{"compound": "ThSF2", "space_group": "Cmcm", "method": "DFT (r2SCAN)", "formation energy [eV per atom]": -3.6}
{"compound": "LaNiCu4", "space_group": "Cmmm", "expt.": "LaNiCu4 (P6/mmm): formation enthalpy -93.3 kJ/mol (298 K)", "method": "DFT (r2SCAN)", "formation energy [eV per atom]": -0.2}
{"compound": "CeThN2BrCl", "space_group": "P4mm", "method": "DFT (r2SCAN)", "formation energy [eV per atom]": -2.2}
{"compound": "BaPdGa", "space_group": "P213", "method": "DFT (r2SCAN)", "formation energy [eV per atom]": -0.7}
{"compound": "Rb2Li3GaO4", "space_group": "Ibam", "method": "DFT (r2SCAN)", "formation energy [eV per atom]": -1.9}
{"compound": "NiGeSb", "space_group": "R-3m", "method": "DFT (r2SCAN)", "formation energy [eV per atom]": -0.1}
{"compound": "Zn2ScO2N", "space_group": "R-3m", "method": "HSE06+D3", "formation energy [eV per atom]": -1.8}
{"compound": "TlAlS2", "space_group": "C2/c", "method": "hybrid DFT (HSE06)", "formation energy [eV per atom]": -1.0}
{"compound": "brucite-type Mn(OH)2", "expt.": "formation enthalpy -695.4 kJ/mol (298 K, precipitate)", "method": "r2SCAN+rVV10", "formation energy [eV per atom]": -1.4}
{"compound": "KPdPtGe2", "space_group": "I4mm", "method": "r2SCAN+rVV10", "formation energy [eV per atom]": -0.3}
{"compound": "BaRhGe", "space_group": "Pnma", "method": "DFT (r2SCAN)", "formation energy [eV per atom]": -0.7}
{"compound": "SrYS2", "space_group": "R-3m", "method": "DFT (r2SCAN)", "formation energy [eV per atom]": -2.3}
{"compound": "HoWSiB2", "space_group": "P21/m", "method": "DFT (r2SCAN)", "formation energy [eV per atom]": -0.6}
{"compound": "HfCl4", "space_group": "P2/c", "expt.": "formation enthalpy -991.6 kJ/mol, or -2.055 eV/atom", "method": "r2SCAN+rVV10", "formation energy [eV per atom]": -2.2}
{"compound": "K2TiF6", "space_group": "P63mc", "method": "DFT (r2SCAN)", "formation energy [eV per atom]": -3.5}
{"compound": "SrPtP", "space_group": "P21/c", "method": "DFT (r2SCAN)", "formation energy [eV per atom]": -1.2}
{"compound": "Cd3GeO5", "space_group": "P4/nmm", "method": "r2SCAN+rVV10", "formation energy [eV per atom]": -1.5}
{"compound": "KNaMoO4", "space_group": "C2/m", "method": "DFT (r2SCAN)", "formation energy [eV per atom]": -2.2}
{"compound": "α-LiErO2", "method": "DFT (r2SCAN)", "formation energy [eV per atom]": -3.2}
{"compound": "alpha-MnAs", "expt.": "formation enthalpy -0.306 eV/atom (single crystal, 298.15 K)", "method": "DFT (r2SCAN)", "formation energy [eV per atom]": -0.4}
{"compound": "MgAu9", "space_group": "P2/m", "method": "DFT (r2SCAN)", "formation energy [eV per atom]": -0.1}
{"compound": "ZnAc2O4", "space_group": "Cmce", "method": "DFT (r2SCAN)", "formation energy [eV per atom]": -3.0}
{"compound": "CaPtF6", "space_group": "R-3", "method": "DFT (r2SCAN)", "formation energy [eV per atom]": -2.6}
{"compound": "LiLu2Pd", "space_group": "Fm-3m", "method": "DFT (r2SCAN)", "formation energy [eV per atom]": -0.4}
{"compound": "La6O8(O2)", "space_group": "P-1", "method": "DFT (r2SCAN)", "formation energy [eV per atom]": -3.5}
{"compound": "K2CoIrS4", "space_group": "P2/m", "method": "r2SCAN+rVV10", "formation energy [eV per atom]": -0.8}
{"compound": "ThRe2SiC", "space_group": "Cmcm", "method": "DFT (r2SCAN)", "formation energy [eV per atom]": -0.5}
{"compound": "Ca2NiMnO6", "space_group": "R3", "method": "r2SCAN+U", "formation energy [eV per atom]": -2.1}
{"compound": "Rb26Si6O25", "space_group": "P3", "method": "DFT (r2SCAN)", "formation energy [eV per atom]": -2.1}
{"compound": "Ca2Sb", "space_group": "I4/mmm", "method": "DFT (PBE)", "formation energy [eV per atom]": -0.9}
{"compound": "YRu2P2", "space_group": "I4/mmm", "method": "DFT-LDA", "formation energy [eV per atom]": -1.1}
{"compound": "LiRhSe2", "space_group": "P-3m1", "method": "DFT (r2SCAN)", "formation energy [eV per atom]": -0.9}